Calculated properties

Formula	Symmetry	System	Functional	Conduction band minimum below the vacuum level [eV]
FeIn3Ti2O10	P21	(100) surface, ending in O over O and 2 O, from the bulk band edges	r²SCAN+U	4.09
Ba2YNbO6	Fm-3m	(111) surface, ending in half a plane of Y over BaO3, from the bulk band edges	hybrid DFT (HSE06)	-0.75
monoclinic Cr2Ag2GeS6	C2/m	(001) face, terminated by a half-occupied layer of Ag over 3 S, from the bulk band edges	DFT (r2SCAN)	2.86
chalcopyrite-type LiPN2	-	(101) face, terminated by a half-occupied layer of N over Li, from the bulk band edges	DFT (r2SCAN)	1.15
triclinic Ag2Te4O11	P-1	(001) face, terminated by Ag over a half-occupied layer of Te and O, from the bulk band edges	hybrid DFT (HSE06)	2.76
cubic Ag4SO4Te	P213	(100) face, terminated by 2 O over Ag, from the bulk band edges	hybrid DFT (HSE06)	5.04
Cu2Ga2TeSe3	C2	(11-1) surface, ending in Cu over GaSe2, from the bulk band edges	hybrid DFT (HSE06)	4.19
half-Heusler RhScTe	-	(100) face, terminated by a half-occupied layer of Rh over ScTe, from the bulk band edges	DFT (r2SCAN)	2.87